First-principles data

TiMn2Ga5 (I4/mmm) by r²SCAN => maximum on-site magnetic moment 3.14 Bohr magnetons, J_s 0.59 T, magnitude of the spin polarization at the Fermi level 20 %, energy advantage of parallel spin alignment over the best alternative arrangement 14 meV per magnetic atom